DFT results

| Crystal | Space group | System | Method | Remark | Electron affinity [eV] |
|---|---|---|---|---|---|
| GeSi₅(0001) slab | R32, #155 | 12.7 Å film, hydrogen-capped | SCAN | - | 3.72 |
| CaTiF6 | - | (001) film, about 8 Å thick, with Br for the outermost F | DFT (LDA) | - | 5.07 |
| CdSnAsSb(010) slab | Cc, #9 | 13.4 Å film | HSEsol | - | 4.21 |
| thortveitite-type Sc2Ge2O7 | C2/m | (110) surface, 10.3 Å film | hybrid DFT (HSE06) | - | 2.55 |
| Zn6Se5Te | P31m | (10-10) surface, 6.0 Å film | PBEsol+D3 | - | 3.59 |
| Ge₃SSeTe(010) slab | Cm, #8 | 7.9 Å film | DFT (r2SCAN) | - | 4.03 |
| MgCd₃S₃Se(11-20) slab | P3m1, #156 | 4.1 Å film | DFT-PBEsol | - | 3.68 |
| CaPb2Te3 | - | (010) film, about 10 Å thick, with Ba for the outermost Ca | DFT (r2SCAN) | - | 2.95 |
| K₂NaBi(10-10) slab | P6₃/mmc, #194 | 9.8 Å film | MS0 | - | 2.32 |
| monoclinic fergusonite lutetium niobate(010) slab | - | 5.4 Å film | HISS+SOC | - | 2.46 |
| InGaSSe | Pmn21 | (100) surface, 11.7 Å film | HSEsol | - | 4.33 |
| CuAl₂Se₃I(010) slab | Cm, #8 | 9.7 Å film | DFT-PBEsol | doubtful: this method may have relaxed the cell to another structure than the given one | 4.69 |